DFT results

InPS4 in I-4 (-1% equibiaxial strain in (001)) was studied in PBE, where its ε⊥ (normal to the (001) plane) equals 1.041 %.
Within PBE, ordered Hg0.5Mg0.5S in P3m1 (-1% uniaxial strain parallel to [0001]) (remark: doubtful) is found to have an εs of 13.
VWS4 in P-3m1 was studied in PBE+D3(BJ), where its density of states within about 0.4 eV of the Fermi energy equals 0.273 states/eV per atom, its spin polarization around the Fermi energy equals -18.09 % and its maximum site-projected spin moment equals 0.718 μB.
Au2SrSnO4 in P-3m1 was studied in SevenNet-l3i5 (machine-learned potential), where its average volume per atom equals 18 Å3/atom.